Calculated properties

* Mg-doped polar orthorhombic HfO2 (Pca2₁) with Mg on 3.12% of cation sites and charge-compensating vacancies on 1.56% of O sites, (111) film with ε_xx = ε_yy = -2% in the film plane, one Hf31MgO63 SQS supercell, homogeneous reversal via space group Pbcm, O atoms traversing the cation planes: DFT (LDA) (remark: the same calculation in r2SCAN+rVV10 missed its lab check; real films switch at far lower fields) ideal coercive field from the steepest point of the switching energy profile, forward 19.7 MV/cm, E_c,int from the path's maximum slope, backward direction 18.1 MV/cm
* loss of I⁻ from gaseous SnHI3⁻ to give SnHI2: ωB97M-V//ωB97X-D3(BJ) (remark: not checked against measurements) reaction energy for dissociation at 0 K 1.74 eV
* an extra K atom in porous organosilicate glass (SiCOH) with two methyl groups to three Si, charge +1, Fermi level at mid-gap, mean over cells' lowest sites: DD-PBE0 on r2SCAN geometries (remark: not checked against measurements; the glass is a bond-switching model) insertion energy relative to an isolated K atom -3.30 eV
* the gas-phase dissociative ionization e⁻ + ReI4 → ReI3 + I⁺ + 2 e⁻: ωB97M-V//ωB97X-D3(BJ) (remark: not checked against measurements; includes a large, rough spin-orbit shift) thermodynamic threshold energy at 0 K 12.27 eV
* uncovered (111) face of iridium, surface Ir atom (bonded to 9 Ir; level with the surface's top heavy atom; one of 16 alike): r2SCAN on r2SCAN+rVV10 geometries ground-state q_Bader(Ir) -0.07 e, Ir Bader charge (core-hole state, incl. hole charge) -0.22 e
* amorphous Ga-Zn-O with Ga:Zn = 1:2, O atom (neighbours Ga at 1.93 Å (which has 4 O), Ga at 1.97 Å (4 O), Zn at 2.05 Å (4 O), Ga at 2.08 Å (4 O); 2.69 Å from the defect) at an O vacancy (charge +2; the missing O was bonded to 2 Ga and 2 Zn; nearest metals Ga at 2.1 Å, Zn at 2.4 Å, Zn at 2.8 Å, Ga at 3.0 Å and Zn at 3.4 Å): HSE06 ΔSCF on r2SCAN geometries (remark: not checked against measurements; a learned potential made the glass; includes a lasting rearrangement of the glass; without the cell's charged background, about 0.2 eV higher per unit of positive charge) O 1s core-level binding energy shift relative to the O average in the defect-free film 1.33 eV
* TaC (Fm-3m), H trapped at a vacancy of Ta: r2SCAN+rVV10 on rescaled r2SCAN geometries (remark: not checked against measurements) log₁₀ c_v for 50% H trapping at 100 °C (c_v in vacancies per host atom) -25.8, log₁₀ c_v for 50% H trapping at 400 °C (c_v in vacancies per host atom) -14.6, log₁₀ c_v for 50% H trapping at 800 °C (c_v in vacancies per host atom) -9.4
* uncovered (0001) face of ruthenium, band of the Ru-C stretch of CH bonded to two C and Ru (mixed with the Ru-N stretch of NH bonded to C and Ru; the lower in wavenumber of 2 such; one mode per cell) at the reacting site after the step aniline → NHPh* + H* (aniline dissociates at a bond to H), lateral cell size 1.0 nm²: rev-vdW-DF2 (remark: the product may have lower forms) ⟨d⟩ of the stretching bonds 2.167 Å